First-principles data

Crystal; Space group; System; Functional; Result
RhSbTe4; P2/m; -; r2SCAN+rVV10; "energy of exfoliation 27.2 meV Å⁻²; exfoliation energy per atom 135 meV/atom; exfoliation energy of the unrelaxed monolayer 33.7 meV Å⁻²"
LiPd(IO3)4; P-1; -; r2SCAN+rVV10; "energy of exfoliation 37.8 meV Å⁻²; exfoliation energy per atom 64 meV/atom; ionization potential of the 2D sheet 6.25 eV"
Zn2P2S6; R-3; -; r2SCAN+rVV10; "energy of exfoliation 16.8 meV Å⁻²; exfoliation energy per atom 52 meV/atom; ionization potential of the 2D sheet 6.34 eV; monolayer electron affinity χ 3.63 eV"
ReBr3; R-3m; -; r2SCAN+rVV10; "energy of exfoliation 12.5 meV Å⁻²; exfoliation energy per atom 51 meV/atom; ionization potential of the 2D sheet 6.56 eV"
CoPd2Se6; C2/m; -; r2SCAN+rVV10; "energy of exfoliation 27.7 meV Å⁻²; exfoliation energy per atom 106 meV/atom; exfoliation energy for a more favorable stacking order 38.7 meV Å⁻²; single-layer electronic density of states at the Fermi energy 0.37 per eV per atom; monolayer work function 5.69 eV"
CuAu2InO6; C2/c; -; r2SCAN+rVV10; "energy of exfoliation 35.2 meV Å⁻²; exfoliation energy per atom 131 meV/atom; exfoliation energy of the unrelaxed monolayer 44.6 meV Å⁻²"
NbS2ICl; P-1; -; r2SCAN+rVV10; "energy of exfoliation 14.9 meV Å⁻²; exfoliation energy per atom 57 meV/atom; ionization potential of the 2D sheet 5.78 eV"
CsHg5Cl11; C2/m; -; r2SCAN+rVV10; "energy of exfoliation 22.8 meV Å⁻²; exfoliation energy per atom 90 meV/atom; ionization potential of the 2D sheet 7.55 eV"
GdSeI; Pmmn; -; r2SCAN+rVV10; "energy of exfoliation 12.2 meV Å⁻²; exfoliation energy per atom 50 meV/atom; ionization potential of the 2D sheet 6.72 eV"
Tl2SnAs2O6; P-3m1; -; r2SCAN+rVV10; "energy of exfoliation 21.7 meV Å⁻²; exfoliation energy per atom 53 meV/atom; exfoliation energy for a more favorable stacking order 28.0 meV Å⁻²"
C12H14CaN8; P21/c; -; r2SCAN+rVV10; "energy of exfoliation 22.0 meV Å⁻²; exfoliation energy per atom 27 meV/atom; exfoliation energy of the unrelaxed monolayer 31.4 meV Å⁻²; ionization potential of the 2D sheet 4.81 eV"
GeAs; R-3m; -; r2SCAN+rVV10; "energy of exfoliation 18.3 meV Å⁻²; exfoliation energy per atom 56 meV/atom; ionization potential of the 2D sheet 5.72 eV; monolayer electron affinity χ 4.22 eV"
Rh2TiTe3; P21/m; -; r2SCAN+rVV10; "energy of exfoliation 29.0 meV Å⁻²; exfoliation energy per atom 106 meV/atom; single-layer electronic density of states at the Fermi energy 0.65 per eV per atom; monolayer work function 4.58 eV; layer height h from lowest to highest nucleus 4.00 Å"
InTe; P63/mmc; -; r2SCAN+rVV10; "energy of exfoliation 14.5 meV Å⁻²; exfoliation energy per atom 58 meV/atom; ionization potential of the 2D sheet 5.70 eV"
KI4; P1; -; r2SCAN+rVV10; "energy of exfoliation 10.2 meV Å⁻²; exfoliation energy per atom 56 meV/atom; single-layer electronic density of states at the Fermi energy 0.15 per eV per atom; electrostatic potential step across the monolayer 0.22 eV; layer height h from lowest to highest nucleus 4.76 Å"
ZrTi2Te6; P-31m; -; r2SCAN+rVV10; "energy of exfoliation 22.0 meV Å⁻²; exfoliation energy per atom 95 meV/atom; single-layer electronic density of states at the Fermi energy 0.41 per eV per atom; monolayer work function 4.98 eV; layer height h from lowest to highest nucleus 3.46 Å"
LiC12; P6/mmm; -; r2SCAN+rVV10; "energy of exfoliation 28.9 meV Å⁻²; exfoliation energy per atom 35 meV/atom; single-layer electronic density of states at the Fermi energy 0.17 per eV per atom; monolayer work function 3.29 eV; layer height h from lowest to highest nucleus 3.69 Å"
ZrSe2; P-6m2; layer: kind 3 of 3; r2SCAN+rVV10; "energy of exfoliation 16.7 meV Å⁻²; exfoliation energy per atom 67 meV/atom; exfoliation energy for a more favorable stacking order 17.8 meV Å⁻²; ionization potential of the 2D sheet 5.98 eV"
MnFeS2; P-4m2; -; r2SCAN+rVV10; "energy of exfoliation 20.8 meV Å⁻²; exfoliation energy per atom 83 meV/atom; ionization potential of the 2D sheet 5.06 eV; monolayer electron affinity χ 4.66 eV; net magnetisation M of the isolated layer 1 μB per formula unit"
Ta3Te4Se2; C2/m; -; r2SCAN+rVV10; "energy of exfoliation 25.1 meV Å⁻²; exfoliation energy per atom 96 meV/atom; exfoliation energy for a more favorable stacking order 25.9 meV Å⁻²; single-layer electronic density of states at the Fermi energy 0.45 per eV per atom; monolayer work function 4.97 eV"
Cu2CrTe4; I-42m; -; r2SCAN+rVV10; "energy of exfoliation 27.7 meV Å⁻²; exfoliation energy per atom 126 meV/atom; single-layer electronic density of states at the Fermi energy 0.38 per eV per atom; monolayer work function 5.09 eV; layer height h from lowest to highest nucleus 3.12 Å"
Ca2(O2)Cl2; C2/m; -; r2SCAN+rVV10; "energy of exfoliation 12.3 meV Å⁻²; exfoliation energy per atom 28 meV/atom; ionization potential of the 2D sheet 7.71 eV; monolayer electron affinity χ 4.23 eV"
Ta2VTe6; C2/m; -; r2SCAN+rVV10; "energy of exfoliation 21.4 meV Å⁻²; exfoliation energy per atom 86 meV/atom; exfoliation energy for a more favorable stacking order 22.4 meV Å⁻²; single-layer electronic density of states at the Fermi energy 0.35 per eV per atom; monolayer work function 4.85 eV"
YPSe2S2; P-1; -; r2SCAN+rVV10; "energy of exfoliation 14.4 meV Å⁻²; exfoliation energy per atom 52 meV/atom; ionization potential of the 2D sheet 6.43 eV; monolayer electron affinity χ 4.34 eV"